| formula | symmetry | system | theory | remark | result |
|---|---|---|---|---|---|
| ordered Cd0.75Zn0.25S | P-43m, no. 215 | Mn at the Zn position | r²SCAN with HSE06 band edges | Its formation energy is below zero at every Fermi level, so either the crystal takes up this defect in bulk, or a competing phase that would limit it isn't listed | trap level Et − Ev (+/0) 0.20 eV; trap depth Ec − Et (+/0) 2.13 eV |
| AgCuZnSnSe4 | I-4 | Sn vacancy | HSE06 | - | trap level Et − Ev (2+/+) 0.17 eV; trap depth Ec − Et (2+/+) 0.62 eV; trap level Et − Ev (+/0) 0.29 eV; trap depth Ec − Et (+/0) 0.50 eV |
| YOF | P2_1/c, no. 14 | F vacancy | HSE06 | further charges may be stable | trap level Et − Ev (+/0) 4.45 eV; trap depth Ec − Et (+/0) 2.21 eV; trap level Et − Ev (0/−) 5.44 eV; trap depth Ec − Et (0/−) 1.22 eV |
| γ-Y2Si2O7 | - | Si interstitial | r²SCAN with HSE06 band edges | further charges may be stable | trap level Et − Ev (4+/2+) 3.13 eV; trap depth Ec − Et (4+/2+) 3.59 eV; trap level Et − Ev (2+/+) 3.90 eV; trap depth Ec − Et (2+/+) 2.83 eV; trap level Et − Ev (+/0) 4.35 eV; trap depth Ec − Et (+/0) 2.38 eV |